Calculations on the HF-assisted hydrolysis of the Si–Si bond in the silicon cluster model SiH2(SiH3)-SiH3 in aqueous solution (reactants plus 3 explicit H2O, etchant conc. 1 M, direct non-adduct route) with PBE0-D3(BJ)/SMD//B3LYP-D4 (remark: this method missed its lab check) yield a G_rel of the reactant complex (RC) at 25 °C, with the infinitely separated reactants set to zero of 29.9 kJ mol⁻¹, a Gibbs energy at 25 °C of the activated complex (forming Si···O, breaking Si···Si, transfer of 4 H) minus that of the isolated reactants of 142.7 kJ mol⁻¹ and a free energy of the product complex with respect to the isolated reactants at 25 °C of -18.3 kJ mol⁻¹.

With ωB97M-V/SMD//B3LYP-D4, we obtain for the aqueous TiF3-OTi(OH)3 + HF reaction (Ti–O cleavage, TiO2 cluster model) (3 added explicit waters, c(etchant) = 1 mol/L, via initial addition of the new group to the metal) (remark: this method missed its lab check; includes the metal's uptake of water; the metal may hold too few waters; forms with a further bridge, which can be much lower, were left out) a G_rel of the reactant complex (RC) at 25 °C, with the infinitely separated reactants set to zero of -16.1 kJ mol⁻¹, a Gibbs activation energy ΔG‡ of TS1 measured from the separate reactants (2 H transfers with formation of the Ti-F bond, 25 °C) of 7.4 kJ mol⁻¹, a G(intermediate) − G(separated reactants) at 25 °C (bond intact, new non-aqua ligand on the metal) of -58.4 kJ mol⁻¹ and a free energy of the product complex with respect to the isolated reactants at 25 °C of -45.6 kJ mol⁻¹.

Calculations on the reaction in water in which HF, acting with HCl, cleaves the Si–O bond of a Si(OSiH3)2(OH)-OSiH3 cluster used to model SiO2 (1 M pre-complexed etchant, +3 explicit H2O, associative route) with ωB97M-V/C-PCM//B3LYP-D4 (remark: this method missed its lab check) yield a G_rel of the reactant complex (RC) at 25 °C, with the infinitely separated reactants set to zero of 24.7 kJ mol⁻¹, a Gibbs activation energy ΔG‡ of TS1 measured from the separate reactants (3 H transfers with formation of the Si-F bond, 25 °C) of 68.8 kJ mol⁻¹, a G_rel of the 1st intermediate (adduct, T = 25 °C, referenced to separated reactants) of 37.3 kJ mol⁻¹, a free energy of intermediate 2 (an adduct) with respect to the isolated reactants at 25 °C of 38.6 kJ mol⁻¹, a Gibbs energy ΔG at 25 °C of the third intermediate (an adduct) referenced to infinitely separated reactants of 40.4 kJ mol⁻¹ and a relative Gibbs energy of TS4 (Si-O bond breaking, 25 °C, separated reactants set to zero) of 40.1 kJ mol⁻¹.

Calculations on the aqueous cleavage of the Si-Ge bond of Si(GeH3)F2-GeH3 (a cluster model of SiGe) by F⁻ (3 further explicit waters, etchant at 1 mol/L, associative path) with r2SCAN-D4/SMD//B3LYP-D4 (remark: this method missed its lab check) yield a G_rel of the reactant complex (RC) at 25 °C, with the infinitely separated reactants set to zero of 30.3 kJ mol⁻¹, a G_rel of the 1st intermediate (adduct, T = 25 °C, referenced to separated reactants) of -6.3 kJ mol⁻¹, a Gibbs energy of the Si–Ge cleavage transition state (TS2) at 25 °C measured from the reactants at infinite separation of 37.1 kJ mol⁻¹, a ΔG of the second intermediate vs. separated reactants (bond broken, new group bound to the center, 25 °C) of 27.8 kJ mol⁻¹, a Gibbs free energy change ΔG from the free reactants to the 3rd intermediate (bond broken, central atom bearing a new group) at 25 °C of 8.3 kJ mol⁻¹ and a G_rel of the 4th TS (2 hydrogen transfers, 25 °C, zero at separated reactants) of 5.3 kJ mol⁻¹.